Within r²SCAN+rVV10, C9H12CuN4O6 [P-1] is found to have an average atomic basin volume of copper from Bader analysis of 11.8 Å^3, an average atomic basin volume of carbon from Bader analysis of 8.7 Å^3, an average atomic basin volume of oxygen from Bader analysis of 17.1 Å^3, an average atomic basin volume of nitrogen from Bader analysis of 12.3 Å^3 and an average atomic basin volume of hydrogen from Bader analysis of 4.3 Å^3.
Within r²SCAN, Ni20Sn3B6 [Fm-3m] is found to have an average atomic basin volume of nickel from Bader analysis of 10.4 Å^3, an average atomic basin volume of tin from Bader analysis of 14.6 Å^3 and an average atomic basin volume of boron from Bader analysis of 7.4 Å^3.
TaS3 [P21/m] was studied in r²SCAN+rVV10, where its average atomic basin volume of tantalum from Bader analysis equals 11.4 Å^3 and its average atomic basin volume of sulfur from Bader analysis equals 21.2 Å^3.
Ag4Au8Si [Pmm2] was studied in r²SCAN, where its average atomic basin volume of silver from Bader analysis equals 16.5 Å^3, its average atomic basin volume of gold from Bader analysis equals 19.7 Å^3 and its average atomic basin volume of silicon from Bader analysis equals 12.9 Å^3.
chalcopyrite ZnGeAs2 was studied in r²SCAN, where its average atomic basin volume of zinc from Bader analysis equals 15.9 Å^3, its average atomic basin volume of germanium from Bader analysis equals 19.3 Å^3 and its average atomic basin volume of arsenic from Bader analysis equals 27.4 Å^3.
CsHgScBr6 [P312] was studied in r²SCAN+rVV10, where its average atomic basin volume of cesium from Bader analysis equals 39.7 Å^3, its average atomic basin volume of mercury from Bader analysis equals 21.0 Å^3, its average atomic basin volume of scandium from Bader analysis equals 10.4 Å^3 and its average atomic basin volume of bromine from Bader analysis equals 39.4 Å^3.
ZrTa4Nb5 [P4/mmm] was studied in r²SCAN, where its average atomic basin volume of zirconium from Bader analysis equals 17.4 Å^3, its average atomic basin volume of tantalum from Bader analysis equals 18.9 Å^3 and its average atomic basin volume of niobium from Bader analysis equals 18.3 Å^3.
Sr2Ru5Ga9 [I4/mmm] was studied in r²SCAN, where its average atomic basin volume of strontium from Bader analysis equals 16.2 Å^3, its average atomic basin volume of ruthenium from Bader analysis equals 19.2 Å^3 and its average atomic basin volume of gallium from Bader analysis equals 15.1 Å^3.
Within r²SCAN, TiTa2Pt [Ama2] is found to have an average atomic basin volume of titanium from Bader analysis of 10.3 Å^3, an average atomic basin volume of tantalum from Bader analysis of 16.2 Å^3 and an average atomic basin volume of platinum from Bader analysis of 24.1 Å^3.
RbFeBP2O8(OH) [P21/c] was studied in r²SCAN+U, where its average atomic basin volume of rubidium from Bader analysis equals 26.9 Å^3, its average atomic basin volume of iron from Bader analysis equals 7.5 Å^3, its average atomic basin volume of hydrogen from Bader analysis equals 3.0 Å^3, its average atomic basin volume of boron from Bader analysis equals 1.1 Å^3, its average atomic basin volume of phosphorus from Bader analysis equals 2.8 Å^3 and its average atomic basin volume of oxygen from Bader analysis equals 15.5 Å^3.
La2ZnSi [Imm2] was studied in r²SCAN, where its average atomic basin volume of lanthanum from Bader analysis equals 24.8 Å^3, its average atomic basin volume of zinc from Bader analysis equals 22.8 Å^3 and its average atomic basin volume of silicon from Bader analysis equals 27.3 Å^3.
C5H6N2S [C2/c] was studied in r²SCAN+rVV10, where its average atomic basin volume of carbon from Bader analysis equals 10.2 Å^3, its average atomic basin volume of hydrogen from Bader analysis equals 4.7 Å^3, its average atomic basin volume of nitrogen from Bader analysis equals 15.3 Å^3 and its average atomic basin volume of sulfur from Bader analysis equals 29.7 Å^3.
RhAsS [Pmn21] was studied in r²SCAN, where its average atomic basin volume of rhodium from Bader analysis equals 15.5 Å^3, its average atomic basin volume of arsenic from Bader analysis equals 16.9 Å^3 and its average atomic basin volume of sulfur from Bader analysis equals 18.2 Å^3.
Within r²SCAN+rVV10, K2U2PuSe6 [C2/m] is found to have an average atomic basin volume of potassium from Bader analysis of 22.3 Å^3, an average atomic basin volume of uranium from Bader analysis of 21.8 Å^3, an average atomic basin volume of plutonium from Bader analysis of 21.9 Å^3 and an average atomic basin volume of selenium from Bader analysis of 39.5 Å^3.
Within r²SCAN, ordered Ba1.5Sr0.5MgTeO6 [R3m] is found to have an average atomic basin volume of barium from Bader analysis of 20.9 Å^3, an average atomic basin volume of strontium from Bader analysis of 16.5 Å^3, an average atomic basin volume of magnesium from Bader analysis of 4.7 Å^3, an average atomic basin volume of tellurium from Bader analysis of 8.2 Å^3 and an average atomic basin volume of oxygen from Bader analysis of 13.3 Å^3.
C14H18BrNOS [P21] was studied in r²SCAN+rVV10, where its average atomic basin volume of carbon from Bader analysis equals 10.1 Å^3, its average atomic basin volume of hydrogen from Bader analysis equals 6.5 Å^3, its average atomic basin volume of oxygen from Bader analysis equals 16.5 Å^3, its average atomic basin volume of nitrogen from Bader analysis equals 13.8 Å^3, its average atomic basin volume of sulfur from Bader analysis equals 26.2 Å^3 and its average atomic basin volume of bromine from Bader analysis equals 37.3 Å^3.
Within r²SCAN, MgIrAgZn [F-43m] is found to have an average atomic basin volume of magnesium from Bader analysis of 5.1 Å^3, an average atomic basin volume of iridium from Bader analysis of 24.8 Å^3, an average atomic basin volume of silver from Bader analysis of 18.3 Å^3 and an average atomic basin volume of zinc from Bader analysis of 12.0 Å^3.
Within r²SCAN, LiBr·H2O [Cmcm] is found to have an average atomic basin volume of lithium from Bader analysis of 3.6 Å^3, an average atomic basin volume of oxygen from Bader analysis of 17.6 Å^3, an average atomic basin volume of hydrogen from Bader analysis of 2.3 Å^3 and an average atomic basin volume of bromine from Bader analysis of 37.6 Å^3.
BaZn(CN2)2 [Pbca] was studied in r²SCAN, where its average atomic basin volume of barium from Bader analysis equals 25.4 Å^3, its average atomic basin volume of zinc from Bader analysis equals 11.5 Å^3, its average atomic basin volume of carbon from Bader analysis equals 7.0 Å^3 and its average atomic basin volume of nitrogen from Bader analysis equals 17.8 Å^3.
CaYRh4 [F-43m] was studied in r²SCAN, where its average atomic basin volume of calcium from Bader analysis equals 12.3 Å^3, its average atomic basin volume of yttrium from Bader analysis equals 14.9 Å^3 and its average atomic basin volume of rhodium from Bader analysis equals 19.5 Å^3.
RbCuInF6 [Imma] was studied in r²SCAN+U, where its average atomic basin volume of rubidium from Bader analysis equals 28.9 Å^3, its average atomic basin volume of copper from Bader analysis equals 8.7 Å^3, its average atomic basin volume of indium from Bader analysis equals 11.2 Å^3 and its average atomic basin volume of fluorine from Bader analysis equals 15.6 Å^3.
Within r²SCAN, ordered Sc3CSe1.5S0.5 [C2/m] is found to have an average atomic basin volume of scandium from Bader analysis of 10.4 Å^3, an average atomic basin volume of carbon from Bader analysis of 19.4 Å^3, an average atomic basin volume of selenium from Bader analysis of 27.2 Å^3 and an average atomic basin volume of sulfur from Bader analysis of 23.8 Å^3.
C11H12O7S [P21/m] was studied in r²SCAN+rVV10, where its average atomic basin volume of carbon from Bader analysis equals 8.9 Å^3, its average atomic basin volume of hydrogen from Bader analysis equals 4.5 Å^3, its average atomic basin volume of oxygen from Bader analysis equals 17.8 Å^3 and its average atomic basin volume of sulfur from Bader analysis equals 17.4 Å^3.
NiPdSb [P4/nmm] was studied in r²SCAN, where its average atomic basin volume of nickel from Bader analysis equals 11.4 Å^3, its average atomic basin volume of palladium from Bader analysis equals 17.9 Å^3 and its average atomic basin volume of antimony from Bader analysis equals 19.5 Å^3.
Within r²SCAN+rVV10, Y2SnI2 [P-3m1] is found to have an average atomic basin volume of yttrium from Bader analysis of 17.2 Å^3, an average atomic basin volume of tin from Bader analysis of 42.8 Å^3 and an average atomic basin volume of iodine from Bader analysis of 48.9 Å^3.
Sc4HfIn5 [P4/mmm] was studied in r²SCAN, where its average atomic basin volume of scandium from Bader analysis equals 13.8 Å^3, its average atomic basin volume of hafnium from Bader analysis equals 18.9 Å^3 and its average atomic basin volume of indium from Bader analysis equals 29.2 Å^3.
Sc2AgAuSn2 [Pm] was studied in r²SCAN, where its average atomic basin volume of scandium from Bader analysis equals 12.3 Å^3, its average atomic basin volume of silver from Bader analysis equals 25.0 Å^3, its average atomic basin volume of gold from Bader analysis equals 28.9 Å^3 and its average atomic basin volume of tin from Bader analysis equals 28.5 Å^3.
Within r²SCAN, Sc2AgZn16 [R3m] is found to have an average atomic basin volume of scandium from Bader analysis of 12.9 Å^3, an average atomic basin volume of silver from Bader analysis of 18.7 Å^3 and an average atomic basin volume of zinc from Bader analysis of 15.1 Å^3.
fangite (Tl3AsS4) was studied in r²SCAN+rVV10, where its average atomic basin volume of thallium from Bader analysis equals 30.0 Å^3, its average atomic basin volume of arsenic from Bader analysis equals 13.7 Å^3 and its average atomic basin volume of sulfur from Bader analysis equals 28.5 Å^3.
Within r²SCAN+rVV10, Pt2IrTe6 [P-31m] is found to have an average atomic basin volume of platinum from Bader analysis of 21.1 Å^3, an average atomic basin volume of iridium from Bader analysis of 20.3 Å^3 and an average atomic basin volume of tellurium from Bader analysis of 26.6 Å^3.
Mo11Cr5 [Pm] was studied in r²SCAN, where its average atomic basin volume of molybdenum from Bader analysis equals 15.9 Å^3 and its average atomic basin volume of chromium from Bader analysis equals 12.3 Å^3.
Within r²SCAN, LiO2 [Immm] is found to have an average atomic basin volume of lithium from Bader analysis of 3.0 Å^3 and an average atomic basin volume of oxygen from Bader analysis of 12.0 Å^3.